DFT results

gaseous WCl5(thf) (name: pentachloro(tetrahydrofuran)tungsten) was studied in ωB97X-D3(BJ), where its maximum Hirshfeld atomic spin population for Cl equals 0.08 and its Hirshfeld spin population on the tetrahydrofuran ligand equals 0.02.